DFT results

According to r2SCAN meta-GGA, an iron-on-gallium substitution adjacent to the nitrogen self-interstitial (Fe_Ga–N_i) in hexagonal gallium nitride (N↑ − N↓ equivalent to 3 μB at q = +1 and 4 μB at q = 0, higher-lying local minimum at q = +1) (remark: may be a broken-symmetry spin state; such energies were too low in their lab check) has a vertical transition energy for radiative electron capture, initial charge state +1 of 0.86 eV, a vertical photoionisation energy for electron release from charge state 0 of 1.91 eV, a vertical emission energy for recombination of a valence band hole with the defect in charge state 0 of 0.45 eV and a vertical hole photoionization energy of the defect in charge state +1 of 1.50 eV.
At the r2SCAN ΔSCF on HSE06 geometries level, a Si atom (bonded to 1 P at 2.29 Å and 3 Si at 2.35 to 2.40 Å; bonded to the added P; 1.8 Å into the Si0.5Ge0.5 from the Si0.5Ge0.5/SiO2 interface at the channel's upper face) at a Si dangling bond (backed by one Ge, one O and one Si) with P in place of the Si (charge 0; 0.5 Å into the Si0.5Ge0.5 from the Si0.5Ge0.5/SiO2 interface at the channel's upper face) in a stack of HfO2 with an interfacial layer of SiO2 on Si0.5Ge0.5(001) strained to match silicon (remark: atoms' shifts narrowly missed their lab check; one small model of the interface; the alloy is an ordered stand-in; the frozen core made Si's shifts 12% too large in test molecules) shows a ΔE_B(Si 2p) relative to the same atom in the defect-free system of 0.25 eV.
At the HSE06 on r2SCAN geometries level, an O atom (neighbours Ga at 1.86 Å (which has 4 O), Ga at 1.98 Å (5 O), In at 2.17 Å (6 O); 2.86 Å from the defect) at an O vacancy with one H 3.0 Å away (charge 0; as H on metal; the missing O was bonded to 3 Ga; the metals nearest to the vacant site are Ga at 1.6 Å, Ga at 1.8 Å, Ga at 2.2 Å, Ga at 3.5 Å and Ga at 3.5 Å) in a-InGaO (In:Ga = 1:5) (remark: not checked against measurements; a learned potential made the glass; this form is never the stable one in HSE06) shows a ¹⁷O a_iso of -59.0 MHz, an oxygen-17 principal hyperfine parameter A of smallest magnitude of -40.0 MHz, an intermediate-magnitude ¹⁷O A-tensor principal component of -41.0 MHz and a principal ¹⁷O hyperfine coupling constant of largest magnitude of -97.0 MHz.
At the HSE06 ΔSCF on r2SCAN+rVV10 geometries level, a surface Al atom (bonded to F and 3 N; 1.7 Å below the adsorbate-free surface's top heavy atom) beside intact adsorbed AlMe2Cl on F/AlN(0001) at θ = 0.75 F per surface Al (1.00 nm⁻² coverage) (remark: its lab check passed, but had no case like this; the slab has an unscreened polarization field; the slab's own field lowers the top's lines by roughly 0.55 eV against the substrate's; its calibration, in a metal, may not carry over; at best metastable, as a reacted form is lower; a bond of the surface opens) shows an Al 2p3/2 core ionization energy (relative to the vacuum level of the surface with no adsorbate, calibrated using one experimental peak) of 79.83 eV.